DFT results

Within r2SCAN+rVV10, a (10-10) slab of Cu3 Pt3 Ti2 in R32, rhombohedral (4.0 Å thick layer) (remark: doubtful: it includes the strain energy of another functional's geometry) is found to have a specific surface energy of 2.08 J/m^2. A (11-20) slab of As1 B5 P2 Sb2 in R3m, rhombohedral (6.9 Å thick layer) was studied in MACE-MPA-0 (machine-learned potential), where its specific surface energy equals 0.67 J/m^2. Within r²SCAN, a (010) slab of In1 Zn1 Zr4 in C2/m, monoclinic (7.8 Å thick layer) is found to have a specific surface energy of 1.65 J/m^2. A (110) slab of Hf1 O4 W1 in I4_1md, tetragonal (9.6 Å thick layer) was studied in WC (remark: doubtful: it includes the strain energy of another functional's geometry), where its specific surface energy equals 1.45 J/m^2.